Computed values

vdW-DF3-opt1 run on Sc₂Y₂La (P4/mbm, no. 127), (100) surface plane, slab thickness = 9.1 Å finished: E_vac − EF = 3.31 eV
r²SCAN run on PtNi2Cu3 (R-3m), (0001) surface, 6.3 Å film finished: E_vac − EF = 4.98 eV
r²SCAN run on Ti₂NAs (R3m, no. 160), (11-20) surface plane, slab thickness = 7.8 Å finished: E_vac − EF = 4.24 eV
HSE run on In₂ZnRh₂ (P4/mbm, no. 127), (100) surface plane, slab thickness = 13.0 Å finished: E_vac − EF = 4.18 eV
HSE run on In₂NbTa₂Se₆ (R32, no. 155), (10-11) surface plane, slab thickness = 5.1 Å finished: E_vac − EF = 4.47 eV
HSE12s run on In₂Ni₂Ca (C2/m, no. 12), (010) surface plane, slab thickness = 6.0 Å finished: E_vac − EF = 3.69 eV
vdW-DF run on PtIr (P4/nmm, no. 129), (100) surface plane, slab thickness = 9.6 Å finished: E_vac − EF = 4.95 eV
GGA-PBEsol run on ScNbCo2 (P4/mmm), (110) surface, 4.3 Å film finished: E_vac − EF = 3.81 eV